Computed values

## CaPdGa [Pnma]
phonons alone in r2SCAN, at 300 K results
electron λ_mfp (300 K, r2SCAN, any SOC correction applied): 4.5 nm
phonon-limited electrical resistivity at 300 K (r2SCAN, including any spin-orbit correction): 35.78 μΩ cm

## orthorhombic Ba2Au3Si [Fmmm]
the Boltzmann equation for a metal (on r2SCAN's electron-phonon coupling, with PBEsol's spin-orbit correction) results
electron λ_mfp (300 K, r2SCAN, any SOC correction applied): 4.1 nm
phonon-limited electrical resistivity at 300 K: 94.51 μΩ cm
electrical resistivity of a square nanowire 8 nm wide at 300 K (r2SCAN, with any SOC correction): 69.9 μΩ cm
τ_Drude (300 K, r2SCAN, SOC-corrected where applicable): 8.8 fs
r2SCAN electrical resistivity anisotropy ratio (max/min, including any SOC correction): 13.28
phonon-limited resistivity at 300 K along the most conductive direction (r2SCAN, with any spin-orbit correction): 53.37 μΩ cm

## cubic ScHfRh2 [Fm-3m]
the Boltzmann equation for a metal (on r2SCAN's electron-phonon coupling, with PBEsol's spin-orbit correction) results
electron λ_mfp (300 K, r2SCAN, any SOC correction applied): 5.9 nm
phonon-limited electrical resistivity at 300 K: 17.71 μΩ cm
electrical resistivity of a square nanowire 8 nm wide at 300 K (r2SCAN, with any SOC correction): 24.2 μΩ cm
τ_Drude (300 K, r2SCAN, SOC-corrected where applicable): 8.3 fs
r2SCAN electrical resistivity anisotropy ratio (max/min, including any SOC correction): 1.00
phonon-limited resistivity at 300 K along the most conductive direction (r2SCAN, with any spin-orbit correction): 17.71 μΩ cm

## orthorhombic Hf2ZrZnN [Cmcm]
the Boltzmann equation for a metal (on r2SCAN's electron-phonon coupling, with PBEsol's spin-orbit correction) results
electron λ_mfp (300 K, r2SCAN, any SOC correction applied): 3.3 nm
phonon-limited electrical resistivity at 300 K: 47.35 μΩ cm
electrical resistivity of a square nanowire 8 nm wide at 300 K (r2SCAN, with any SOC correction): 30.1 μΩ cm
τ_Drude (300 K, r2SCAN, SOC-corrected where applicable): 7.5 fs
r2SCAN electrical resistivity anisotropy ratio (max/min, including any SOC correction): 3.93
phonon-limited resistivity at 300 K along the most conductive direction (r2SCAN, with any spin-orbit correction): 24.89 μΩ cm

## orthorhombic Zr4BN2 [Cmcm]
phonons alone in r2SCAN, at 300 K results
electron λ_mfp (300 K, r2SCAN, any SOC correction applied): 5.6 nm
phonon-limited electrical resistivity at 300 K: 48.76 μΩ cm

## tetragonal Nb5Si3 [I4/mcm]
phonons alone in r2SCAN, at 300 K results
electron λ_mfp (300 K, r2SCAN, any SOC correction applied): 7.4 nm
phonon-limited electrical resistivity at 300 K (r2SCAN, including any spin-orbit correction): 25.41 μΩ cm

## orthorhombic BaPtIn2 [Cmcm]
the Boltzmann equation for a metal (on r2SCAN's electron-phonon coupling, with PBEsol's spin-orbit correction) results
electron λ_mfp (300 K, r2SCAN, any SOC correction applied): 7.5 nm
phonon-limited electrical resistivity at 300 K (r2SCAN, including any spin-orbit correction): 33.43 μΩ cm
electrical resistivity of a square nanowire 8 nm wide at 300 K (r2SCAN, with any SOC correction): 52.5 μΩ cm
electron mean free time in the Drude model at 300 K: 11.5 fs
r2SCAN electrical resistivity anisotropy ratio (max/min, including any SOC correction): 1.39
phonon-limited resistivity at 300 K along the most conductive direction (r2SCAN, with any spin-orbit correction): 29.12 μΩ cm

## rhombohedral Ti5Al2C3 [R-3m]
phonons alone in r2SCAN, at 300 K results
electron λ_mfp (300 K, r2SCAN, any SOC correction applied): 12.4 nm
phonon-limited electrical resistivity at 300 K (r2SCAN, including any spin-orbit correction): 15.78 μΩ cm

## orthorhombic LuMg2Ir [Cmcm]
the Boltzmann equation for a metal (on r2SCAN's electron-phonon coupling, with PBEsol's spin-orbit correction) results
electron λ_mfp (300 K, r2SCAN, any SOC correction applied): 7.6 nm
phonon-limited electrical resistivity at 300 K: 22.77 μΩ cm
electrical resistivity of a square nanowire 8 nm wide at 300 K (r2SCAN, with any SOC correction): 30.2 μΩ cm
τ_Drude (300 K, r2SCAN, SOC-corrected where applicable): 13.3 fs
r2SCAN electrical resistivity anisotropy ratio (max/min, including any SOC correction): 1.56
phonon-limited resistivity at 300 K along the most conductive direction (r2SCAN, with any spin-orbit correction): 18.81 μΩ cm

## Rh3Te2 [Cmcm]
the Boltzmann equation for a metal (on r2SCAN's electron-phonon coupling, with PBEsol's spin-orbit correction) results
electron λ_mfp (300 K, r2SCAN, any SOC correction applied): 3.5 nm
phonon-limited electrical resistivity at 300 K (r2SCAN, including any spin-orbit correction): 56.56 μΩ cm
electrical resistivity of a square nanowire 8 nm wide at 300 K (r2SCAN, with any SOC correction): 44.0 μΩ cm
electron mean free time in the Drude model at 300 K: 6.91 fs
r2SCAN electrical resistivity anisotropy ratio (max/min, including any SOC correction): 2.69
phonon-limited resistivity at 300 K along the most conductive direction (r2SCAN, with any spin-orbit correction): 33.09 μΩ cm

## monoclinic Ta6Mo [C2/m]
the Boltzmann equation for a metal (on r2SCAN's electron-phonon coupling, with PBEsol's spin-orbit correction) results
electron λ_mfp (300 K, r2SCAN, any SOC correction applied): 3.5 nm
phonon-limited electrical resistivity at 300 K: 22.24 μΩ cm
electrical resistivity of a square nanowire 8 nm wide at 300 K (r2SCAN, with any SOC correction): 20.3 μΩ cm
τ_Drude (300 K, r2SCAN, SOC-corrected where applicable): 5.9 fs
r2SCAN electrical resistivity anisotropy ratio (max/min, including any SOC correction): 2.23
phonon-limited resistivity at 300 K along the most conductive direction (r2SCAN, with any spin-orbit correction): 15.37 μΩ cm

## rhombohedral Ta6C3N [R3]
the Boltzmann equation for a metal (on r2SCAN's electron-phonon coupling, with PBEsol's spin-orbit correction) results
electron λ_mfp (300 K, r2SCAN, any SOC correction applied): 2.6 nm
phonon-limited electrical resistivity at 300 K (r2SCAN, including any spin-orbit correction): 84.74 μΩ cm
electrical resistivity of a square nanowire 8 nm wide at 300 K (r2SCAN, with any SOC correction): 102.7 μΩ cm
electron mean free time in the Drude model at 300 K: 6.21 fs
r2SCAN electrical resistivity anisotropy ratio (max/min, including any SOC correction): 1.05
phonon-limited resistivity at 300 K along the most conductive direction (r2SCAN, with any spin-orbit correction): 81.92 μΩ cm

## orthorhombic SrAg4Ge2 [Cmmm]
phonons alone in r2SCAN, at 300 K results
electron λ_mfp (300 K, r2SCAN, any SOC correction applied): 9.6 nm
phonon-limited electrical resistivity at 300 K (r2SCAN, including any spin-orbit correction): 15.59 μΩ cm

## orthorhombic CaPdIn4 [Cmcm]
phonons alone in r2SCAN, at 300 K results
electron λ_mfp (300 K, r2SCAN, any SOC correction applied): 10.6 nm
phonon-limited electrical resistivity at 300 K (r2SCAN, including any spin-orbit correction): 15.88 μΩ cm

## monoclinic Sc5SiSe5 [C2/m]
phonons alone in r2SCAN, at 300 K results
electron λ_mfp (300 K, r2SCAN, any SOC correction applied): 12.3 nm
phonon-limited electrical resistivity at 300 K: 27.95 μΩ cm

## trigonal Sn2S3 [P-3m1]
the Boltzmann equation for a metal (on r2SCAN's electron-phonon coupling, with PBEsol's spin-orbit correction) results
electron λ_mfp (300 K, r2SCAN, any SOC correction applied): 4.9 nm
phonon-limited electrical resistivity at 300 K (r2SCAN, including any spin-orbit correction): 173.26 μΩ cm
electrical resistivity of a square nanowire 8 nm wide at 300 K (r2SCAN, with any SOC correction): 188.9 μΩ cm
τ_Drude (300 K, r2SCAN, SOC-corrected where applicable): 8.7 fs
ratio of the resistivity along the least conductive direction to that along the most conductive: 3.15
electrical resistivity due to phonon scattering at 300 K along the least resistive direction: 133.82 μΩ cm